tetragonal YCuZnAl2 (I4mm, no. 107)
functional: HSE12s
calculated band gap: 0.00 eV

tetragonal SrCaPd2Si2 (P4mm, no. 99)
functional: PBEsol
lowest optical phonon at the zone centre (negative if imaginary): 93.47 cm⁻¹
resistivity from phonons at 300 K (in the basal plane): 29.19 μΩ cm
resistivity from phonons at 300 K (along c): 75.66 μΩ cm
electron-phonon coupling constant λ: 0.553
electrons' mean free path at 300 K: 4.597 nm

monoclinic InAlBP3 (Cm, no. 8)
functional: r2SCAN
remark: without LO-TO splitting
highest zone-center phonon frequency: 678 cm⁻¹

monoclinic Cu2Te2S (C2/m, no. 12)
functional: LDA
density of states within about 0.2 eV of the Fermi level: 0.456 states/eV per atom

cubic Ti6Sn2O (Fm-3m, no. 225)
functional: PBEsol
volume: 15.6 Å³ per atom

cubic Cs2HgSe (Fm-3m, no. 225)
functional: r2SCAN
volume: 40.3 Å³ per atom

orthorhombic AlB2P2As (Imm2, no. 44), ε_biax = +0.5% in the (100) plane
functional: rSCAN
calculated smallest direct gap: 0.478 eV

CaAuZn2Ge (I4mm)
functional: PBEsol
resistivity at 300 K: 13.3 μΩ cm

spinel CdIn2O4 (Fd-3m), -1% uniaxial strain along [001]
functional: r2SCAN
lowest optical phonon at the zone centre (negative if imaginary): 84.44 cm⁻¹

hexagonal Li3Lu3Zn2Ag (P-62m, no. 189)
functional: r2SCAN
calculated band gap: 0.00 eV

tetragonal ordered Mg0.5Cd0.5Te (P-4m2, no. 115), 1.5 GPa
functional: PBEsol
remark: doubtful: two programs disagree under PBEsol
mean lattice thermal conductivity at 300 K: 3.450 W/(m K)
lattice thermal conductivity across the c axis at 300 K: 3.522 W/(m K)
mean lattice thermal conductivity at 300 K with a single isotope of each element: 3.500 W/(m K)

Ba2GeTe2F2 (P-4m2)
functional: PBEsol
lowest optical phonon at the zone centre (negative if imaginary): 35.81 cm⁻¹

tetragonal BaCa4Cd (P4/mmm, no. 123), ε_biax = -3% in the (001) plane
functional: PET-OMAD-S (machine-learned potential)
remark: without LO-TO splitting
highest zone-center phonon frequency: 156 cm⁻¹

trigonal Hg4Zn2S3Se3 (P3m1, no. 156), ε_biax = -2.25% in the (0001) plane
functional: LAK
remark: doubtful: so small a gap may close between the k-points
calculated band gap: 0.02 eV

Zr6Cr3Ir2Au (Cmmm)
functional: AM05
density of states within about 0.4 eV of the Fermi level: 0.864 states/eV per atom
spin polarisation near the Fermi level: -29.57 %
largest spin moment on one atom: 1.495 μB

KNa2TlBr3Cl (Pm)
functional: HSE03
bulk modulus: 18 GPa

tetragonal AgCuCdGeSe4 (I-4, no. 82)
functional: r2SCAN
remark: doubtful
mean lattice thermal conductivity at 300 K: 1.395 W/(m K)
lattice thermal conductivity across the c axis at 300 K: 1.493 W/(m K)
lattice thermal conductivity along the c axis at 300 K: 1.201 W/(m K)
mean lattice thermal conductivity at 300 K with a single isotope of each element: 1.403 W/(m K)

monoclinic ZrTe2S6 (C2/m, no. 12)
functional: TM
remark: doubtful
mean electron effective mass: 0.55 electron masses

orthorhombic TiRhPdCu (Pmmm, no. 47)
functional: vdW-DF3-opt1
volume: 13.6 Å³ per atom

tetragonal BaNi2Si2O7 (I4/mmm, no. 139)
functional: r2SCAN
remark: not the ground state
lowest optical phonon at the zone centre (negative if imaginary): -314.1 cm⁻¹

hexagonal Lu4SnN2S (P-6m2, no. 187)
functional: PET-MAD-S 1.6 (machine-learned potential)
volume: 17.7 Å³ per atom

rhombohedral ZnCd4S2Te3 (R3m, no. 160)
functional: HSE06
calculated smallest direct gap: 0.948 eV

HgZn2TeSe2 (Imm2)
functional: HISS
volume: 26.4 Å³ per atom

Ru4GeSi (P4/mmm)
functional: r2SCAN
density of states within about 0.2 eV of the Fermi level: 1.206 states/eV per atom

GaAl4PAs4 (Imm2)
functional: r2SCAN
remark: doubtful
mean electron effective mass: 0.33 electron masses

tetragonal RhSn2 (I4/mcm, no. 140), ε_biax = +2% in the (001) plane
functional: HISS
remark: doubtful
energy relative to the unstrained cell: 12.60 meV/atom

hexagonal manganese(II) oxide (MnO) (P63mc, no. 186), constrained to the CdO lattice
functional: PBEsol
lowest optical phonon at the zone centre (negative if imaginary): 67.66 cm⁻¹

rhombohedral KBrCl2 (R-3m, no. 166), +1.5% shear, axes [1-100] and [0001]
functional: PBEsol
energy relative to the unstrained cell: 0.008 meV/atom
shear stress: 0.004 GPa

PtPd3 (I4/mmm)
functional: PBEsol
density of states within about 0.2 eV of the Fermi level: 2.027 states/eV per atom
mean Fermi velocity: 2.698 10⁵ m/s
Drude plasma energy (mean over directions): 6.715 eV
Drude plasma energy (in the basal plane): 6.914 eV
Drude plasma energy (along c): 6.297 eV
resistivity times mean free path, ρλ (mean over directions): 4.355 10⁻¹⁶ Ω m²

monoclinic Ba2Bi2O2S3 (C2/m, no. 12), ε_biax = -2.25% in the (100) plane
functional: r2SCAN0
calculated smallest direct gap: 3.276 eV

tetragonal TaW2Ti2 (I4/mmm, no. 139), constrained to the TaW2Mo2 lattice
functional: r2SCAN
resistivity at 300 K: 48.0 μΩ cm

Hf2SnS2Se4 (P3m1), -2% uniaxial strain along [11-20]
functional: r2SCAN+D3(BJ)
energy relative to the unstrained cell: 3.914 meV/atom
uniaxial stress, positive in tension: -2.597 GPa